Calculated properties

* La,Al-codoped t-ZrO2 (P42/nmc) with 6.25% La and 6.25% Al on the cation sublattice and 3.12% of O sites vacant for charge compensation, zero pressure, one Zr28La2Al2O62 SQS: r2SCAN+rVV10 (remark: the tetragonal cell is distorted, and is tetragonal only on average) volume per cation site 33.90 Å³
* Ga,Sc-codoped t-Hf0.5Zr0.5O2 (P42/nmc) with 6.25% Ga and 6.25% Sc on the cation sublattice and 3.12% of O sites vacant for charge compensation, zero pressure, one Hf14Zr14Ga2Sc2O62 SQS: r2SCAN+rVV10 volume per cation site 32.70 Å³
* Pca2₁ Hf0.5Zr0.5O2 with Sc on 6.25% and Ta on 6.25% of the cation sites, 0 GPa, one Hf14Zr14Sc2Ta2O64 quasirandom supercell, lowest of the unconstrained ferroelectric switching paths found, 32 formula units: r2SCAN+rVV10 volume per cation site (at the transition state) 32.95 Å³, theoretical band gap (at the transition state) 4.20 eV
* polar Pca2₁ phase of Hf0.5Zr0.5O2 with 6.25 cat.% Zn and compensating vacancies on 3.12% of O sites, 0 GPa, one Hf15Zr15Zn2O62 quasirandom supercell, lowest of the unconstrained ferroelectric switching paths found, 32 formula units: r2SCAN+rVV10 volume per cation site (at the transition state) 33.40 Å³, theoretical band gap (at the transition state) 4.24 eV
* calcium- and hafnium-codoped wurtzite GaN, with 8.33% and 8.33% of cation sites occupied, respectively, (0001) film, -2% biaxial strain, one Ga40Ca4Hf4N48 SQS: r2SCAN+rVV10 volume per cation site 23.46 Å³, c/a ratio 1.658, mean internal parameter u 0.3752, mean in-plane stress (positive if tensile) -7.5 GPa
* Zn0.67Mg0.33O (wurtzite, [V_O] = 6.25% of O sites, uncompensated), zero pressure, one Zn32Mg16O45 SQS: r2SCAN+rVV10 volume per cation site 22.70 Å³, c/a ratio 1.587, mean internal parameter u 0.3864
* h-AlN (layers fixed flat) with 25% Y on the cation sublattice in fully substituted c-axis columns, Al36Y12N48 supercell, zero stress: r2SCAN+rVV10 volume per cation site 23.21 Å³, c/a ratio 1.322
* P42/nmc tetragonal Hf0.5Zr0.5O2, Ca on 3.12% of cation sites, compensating O vacancies on 1.56% of O sites, εxx = εyy = +2% referred to the polar phase's (111) plane, this phase's own lowest-energy orientation, one SQS realization, Zr16Hf15CaO63: r2SCAN+rVV10 (remark: the tetragonal cell is distorted, and is tetragonal only on average) volume per cation site 33.90 Å³, mean in-plane stress (positive if tensile) 2.1 GPa
* Pca2₁ Hf0.5Zr0.5O2, uniform switching with polar-spacer interchange, (111) film, ε_biax = -1%, one quasirandom Hf16Zr16O64 cell: r2SCAN+rVV10 volume per cation site (at the transition state) 33.36 Å³, theoretical band gap (at the transition state) 4.88 eV
* rs-GaN with 41.7 cation% Er, zero pressure, one Ga28Er20N48 SQS: r2SCAN+rVV10 volume per cation site 23.85 Å³
* gallium-doped wurtzite ZnO (4.17% of the cation sites) with 2.08% compensating cation vacancies, zero pressure, one Zn45Ga2O48 SQS: r2SCAN+rVV10 volume per cation site 23.37 Å³, c/a ratio 1.608, mean internal parameter u 0.3814
* polar orthorhombic (Pca21) HfO2 with Ta on 12.5% of the cation sites and compensating vacancies on 3.12% of the cation sites, stress-free, one quasi-random Hf27Ta4O64 cell: r2SCAN+rVV10 volume per cation site 32.77 Å³, mean polar displacement of the anions from their fluorite sites 0.292 Å
* zinc- and hafnium-codoped wurtzite AlN, with 12.5% and 12.5% of cation sites occupied, respectively, zero pressure, one Al36Zn6Hf6N48 SQS: r2SCAN+rVV10 volume per cation site 22.14 Å³, c/a ratio 1.572, mean internal parameter u 0.3876
* Pca2₁ Hf0.5Zr0.5O2 with Al on 3.12% and Ta on 3.12% of the cation sites, zero pressure, one Hf15Zr15AlTaO64 SQS: r2SCAN+rVV10 volume per cation site 33.28 Å³, mean polar displacement of the anions from their fluorite sites 0.273 Å
* polar Pca2₁ phase of Hf0.5Zr0.5O2 with 6.25 cat.% Sc and compensating vacancies on 1.56% of O sites, (111) film biaxially strained by -2%, one Hf15Zr15Sc2O63 SQS, P reversal in 32 f.u., lowest path found, path unconstrained: r2SCAN+rVV10 volume per cation site (at the transition state) 33.23 Å³, theoretical band gap (at the transition state) 4.25 eV
* wurtzite GaN in which Be replaces 4.17% of the cations and O replaces 4.17% of the anions, 0 GPa, one Ga46Be2N46O2 quasirandom supercell, lowest of the unconstrained ferroelectric switching paths found, 48 formula units: r2SCAN+rVV10 volume per cation site (at the transition state) 22.86 Å³, c/a ratio (at the transition state) 1.646, theoretical band gap (at the transition state) 2.16 eV
* wurtzite-type AlN with boron substituted on 4.17% of the cation sites, (0001) film, -2% biaxial strain, one Al46B2N48 SQS: r2SCAN+rVV10 volume per cation site 19.73 Å³, c/a ratio 1.653, mean internal parameter u 0.3762, mean in-plane stress (positive if tensile) -10.8 GPa
* polar Pca2₁ phase of ZrO2 with 3.12 cat.% Sr and compensating vacancies on 1.56% of O sites, (001) film, -1% biaxial strain, one Zr31SrO63 SQS: r2SCAN+rVV10 volume per cation site 33.70 Å³, mean polar displacement of the anions from their fluorite sites 0.291 Å, mean in-plane stress (positive if tensile) -4.5 GPa
* Pca2₁ Hf0.5Zr0.5O2 with La on 6.25% and Ta on 6.25% of the cation sites, 0 GPa, one Hf14Zr14La2Ta2O64 quasirandom supercell, lowest of the unconstrained ferroelectric switching paths found, 32 formula units: r2SCAN+rVV10 volume per cation site (at the transition state) 34.25 Å³, theoretical band gap (at the transition state) 4.25 eV
* GaN (wurtzite), Sc content 33.3% of all cation sites, adjacent basal planes filled in turn by Sc, stress-free conditions, Ga32Sc16N48 computational cell, 48 formula units reversing polarization by the lowest-barrier unconstrained path located: r2SCAN+rVV10 volume per cation site (at the transition state) 25.05 Å³, c/a ratio (at the transition state) 1.615, theoretical band gap (at the transition state) 2.51 eV
* wurtzite-type Al0.83Sc0.17N with gadolinium substituted on 12.5% of the cation sites, 0 GPa, one Al34Sc8Gd6N48 quasirandom supercell, lowest of the unconstrained ferroelectric switching paths found, 48 formula units: r2SCAN+rVV10 (remark: 4f levels left out) volume per cation site (at the transition state) 24.14 Å³, c/a ratio (at the transition state) 1.574, theoretical band gap (at the transition state) 3.10 eV
* polar Pca2₁ phase of Hf0.5Zr0.5O2 with 3.12 cat.% Ca and compensating vacancies on 1.56% of O sites, zero pressure, one Zr16Hf15CaO63 SQS: r2SCAN+rVV10 volume per cation site 33.68 Å³, mean polar displacement of the anions from their fluorite sites 0.274 Å
* wurtzite GaN with Sc on 4.17% of the cation sites, stress-free, one quasi-random Ga46Sc2N48 cell, lowest unconstrained path found for polarization reversal in 48 formula units: r2SCAN+rVV10 volume per cation site (at the transition state) 23.40 Å³, c/a ratio (at the transition state) 1.638, theoretical band gap (at the transition state) 2.28 eV
* ZrO2 in the tetragonal P42/nmc phase with 6.25% silicon substitution on the cation sublattice, εxx = εyy = -2% referred to the polar phase's (111) plane, this phase's own lowest-energy orientation, one SQS realization, Zr30Si2O64: r2SCAN+rVV10 volume per cation site 33.39 Å³, mean in-plane stress (positive if tensile) -1.3 GPa
* polar orthorhombic (Pca21) ZrO2 with La on 6.25% of the cation sites and Nb on 6.25% of the cation sites, (001) film at 0% biaxial strain, one quasi-random Zr28La2Nb2O64 cell: r2SCAN+rVV10 volume per cation site 34.52 Å³, mean polar displacement of the anions from their fluorite sites 0.277 Å, mean in-plane stress (positive if tensile) 0.0 GPa
* tetragonal (P42/nmc) HfO2 with La on 6.25% of the cation sites, Al on 6.25% of the cation sites and compensating vacancies on 3.12% of the O sites, stress-free, one quasi-random Hf28La2Al2O62 cell: r2SCAN+rVV10 (remark: the tetragonal cell is distorted, and is tetragonal only on average) volume per cation site 33.24 Å³
* P42/nmc tetragonal HfO2, Al on 6.25% of cation sites, compensating O vacancies on 1.56% of O sites, εxx = εyy = -1% referred to the polar phase's (001) plane, this phase's own lowest-energy orientation, one SQS realization, Hf30Al2O63: r2SCAN+rVV10 (remark: the tetragonal cell is distorted, and is tetragonal only on average) volume per cation site 32.51 Å³, mean in-plane stress (positive if tensile) -4.7 GPa
* wurtzite-type Al0.67Sc0.33N with yttrium substituted on 8.33% of the cation sites, (0001)-oriented film at +3% epitaxial strain, biaxial, one Al28Sc16Y4N48 special quasirandom structure, uniform switching through the hexagonal layered (h-BN-type) phase: r2SCAN+rVV10 volume per cation site (at the transition state) 22.59 Å³, c/a ratio (at the transition state) 1.297, theoretical band gap (at the transition state) 1.51 eV
* polar orthorhombic (Pca21) HfO2 with Sr on 3.12% of the cation sites and compensating vacancies on 1.56% of the O sites, stress-free, one quasi-random Hf31SrO63 cell, uniform polarization reversal with the polar and spacer layers swapping roles: r2SCAN+rVV10 (remark: another path to the same state is lower) volume per cation site (at the transition state) 35.43 Å³, theoretical band gap (at the transition state) 4.26 eV
* Hf0.5Zr0.5O2 in the tetragonal P42/nmc phase with 6.25% germanium substitution on the cation sublattice, εxx = εyy = -2% referred to the polar phase's (111) plane, this phase's own lowest-energy orientation, one SQS realization, Hf15Zr15Ge2O64: r2SCAN+rVV10 (remark: the tetragonal cell is distorted, and is tetragonal only on average) volume per cation site 33.21 Å³, mean in-plane stress (positive if tensile) -2.0 GPa
* polar Pca2₁ phase of Hf0.5Zr0.5O2 with 6.25 cat.% Ca and compensating vacancies on 3.12% of O sites, (001) film, 0% biaxial strain, one Hf15Zr15Ca2O62 SQS: r2SCAN+rVV10 volume per cation site 33.84 Å³, mean polar displacement of the anions from their fluorite sites 0.264 Å, mean in-plane stress (positive if tensile) 0.0 GPa
* wurtzite-type Al0.67Sc0.33N with lanthanum substituted on 8.33% of the cation sites, (0001)-oriented film at +1% epitaxial strain, biaxial, one Al28Sc16La4N48 special quasirandom structure, uniform switching through the hexagonal layered (h-BN-type) phase: r2SCAN+rVV10 volume per cation site (at the transition state) 22.70 Å³, c/a ratio (at the transition state) 1.379, theoretical band gap (at the transition state) 1.47 eV